DFT results

Calculations on the La-Ru-Ag-Ga compound La2RuAgGa (P2_1/m) with DFT (r2SCAN) yield an imaginary part of the interband dielectric function at 3 eV of 13 and an imaginary part of the interband dielectric function at 5 eV of 6.3. Calculations on Heusler MnPd2Ge (Fm-3m) with DFT (r2SCAN) yield an imaginary part of the interband dielectric function at 0.5 eV of 51, an imaginary part of the interband dielectric function at 0.75 eV of 24, an imaginary part of the interband dielectric function at 1 eV of 15, an imaginary part of the interband dielectric function at 1.25 eV of 6.7, an imaginary part of the interband dielectric function at 1.5 eV of 8.2 and an imaginary part of the interband dielectric function at 2 eV of 8.9. Calculations on Y3SeS2 (P-3m1) with DFT (r2SCAN) yield an imaginary part of the interband dielectric function at 3 eV of 1.3 and an imaginary part of the interband dielectric function at 5 eV of 3.7. With DFT (r2SCAN), we obtain for the La-Au-Al compound La3Au2Al4 (C2/m) an imaginary part of the interband dielectric function at 3 eV of 9.0 and an imaginary part of the interband dielectric function at 5 eV of 8.0. Calculations on the Ir-Al compound Ir2Al9 (P2_1/c) with DFT (r2SCAN) yield an imaginary part of the interband dielectric function at 0.5 eV of 45, an imaginary part of the interband dielectric function at 0.75 eV of 34, an imaginary part of the interband dielectric function at 1 eV of 31, an imaginary part of the interband dielectric function at 1.25 eV of 34, an imaginary part of the interband dielectric function at 1.5 eV of 31 and an imaginary part of the interband dielectric function at 2 eV of 25. With r2SCAN+rVV10, we obtain for Ba2AuSb3 (barium gold antimonide) (Fmmm) an imaginary part of the interband dielectric function at 3 eV of 10 and an imaginary part of the interband dielectric function at 5 eV of 5.9. Calculations on Ta4C3 (tantalum carbide) (R3m) with DFT (r2SCAN) yield an imaginary part of the interband dielectric function at 0.5 eV of 53, an imaginary part of the interband dielectric function at 0.75 eV of 69, an imaginary part of the interband dielectric function at 1 eV of 37, an imaginary part of the interband dielectric function at 1.25 eV of 35, an imaginary part of the interband dielectric function at 1.5 eV of 30 and an imaginary part of the interband dielectric function at 2 eV of 24. Calculations on MgZnGe (P4/nmm) with DFT (r2SCAN) yield an imaginary part of the interband dielectric function at 3 eV of 49 and an imaginary part of the interband dielectric function at 5 eV of 5.7. With DFT (r2SCAN), we obtain for the La-Zn-Sn compound La8Zn2Sn (C2/m) an imaginary part of the interband dielectric function at 3 eV of 9.8 and an imaginary part of the interband dielectric function at 5 eV of 5.2. Calculations on CaAu4Zn6 (P-6m2) with DFT (r2SCAN) yield an imaginary part of the interband dielectric function at 0.5 eV of 120, an imaginary part of the interband dielectric function at 0.75 eV of 83, an imaginary part of the interband dielectric function at 1 eV of 57, an imaginary part of the interband dielectric function at 1.25 eV of 42, an imaginary part of the interband dielectric function at 1.5 eV of 28 and an imaginary part of the interband dielectric function at 2 eV of 15. Calculations on K2URuO6 (potassium uranium ruthenium oxide) (Fm-3m) with DFT (r2SCAN) yield an imaginary part of the interband dielectric function at 3 eV of 3.2 and an imaginary part of the interband dielectric function at 5 eV of 2.8. Calculations on Y2MgRh5Si2 (P4/mbm) with DFT (r2SCAN) yield an imaginary part of the interband dielectric function at 3 eV of 8.6 and an imaginary part of the interband dielectric function at 5 eV of 9.2.